CoPdNi4 (space group C2/m), uniaxially strained by +3% along [100] by HSE06 (remark: doubtful: the cells may be in different spin or electronic states, so their differences needn't come from the stated change) => density of states within about 0.2 eV of the Fermi level 0.224 states/eV per atom, spin polarisation near the Fermi level -3.56 %, largest spin moment on one atom 2.121 μB
ordered ZnS0.5Se0.5 (space group Cm) by MS2 => hole mass (harmonic mean over directions) 0.445 m_e
Al3GaO4 (space group C2), +2% biaxial strain in the (001) plane by HSE06 => theoretical band gap 3.36 eV
IrBr2I2 (space group Cmmm) by HSE06+D3(BJ) => theoretical band gap 0.00 eV
CsNa2P (space group R3m) by HSE06 => theoretical band gap 0.59 eV
MnNi2Ga (space group P4/mmm) by r2SCAN (remark: not the ground state) => density of states within about 0.4 eV of the Fermi level 0.480 states/eV per atom, largest spin moment on one atom 3.738 μB; vs experiment: MnNi2Ga (L2_1 austenite, Fm-3m): ordered moment 3.84 μB (for Mn, neutron diffraction)
hcp Al (space group P63/mmc) by PET-MAD-S 1.6 (machine-learned potential) => bulk modulus 86 GPa; vs experiment: Al (fcc, Fm-3m): bulk modulus 72.2 GPa (298 K)
Sr2TiNbO6 (space group I4/m) by r2SCAN => energy of formation -3.34 eV/atom